DD-PBE0 on HSE06 geometries run on GaN, copper at the gallium position (Cu_Ga), charge +1, spin 3/2, about C3v symmetry, nucleus: Ga with 4 N at 1.94 to 1.96 Å, 6.37 Å from the atom with the most spin, mean of 6 alike (remark: the sign means little, as η is near 1) finished: C_Q(⁶⁹Ga) = 2.39 MHz